First-principles data

## rutile SnO2 in P42/mnm, Ga-for-Sn substitution, charge +1, spin 1, about C2v symmetry, nucleus: Sn with 6 O at 2.02 to 2.19 Å, 2.19 Å from the atom with the most spin, mean of 2 alike
HSE06 hybrid DFT results
remark: the isotropic part lacks core polarization
principal ¹¹⁹Sn hyperfine value (smallest in size): 51.4 MHz
principal ¹¹⁹Sn hyperfine value (middle in size): 54.3 MHz
principal ¹¹⁹Sn hyperfine value (largest in size): 61.9 MHz